Simulation summary

| compound | space group | system | method | result |
|---|---|---|---|---|
| HfSiGe₂O₈ | Cmmm | - | r2SCAN | mass per unit volume 6.838 g cm⁻³; average distance from each atom to its closest neighbor 1.861 angstrom; unit cell dimension a 6.208 angstrom; cell length b 6.395 angstrom; c 5.870 angstrom; average distance from the Si site to its 6 nearest neighbors 1.813 angstrom |
| GaAlN₂ | P4/mmm | biaxially strained by +2% in the (100) plane | HSE06+BSE | BSE refractive index at 589 nm 2.585 |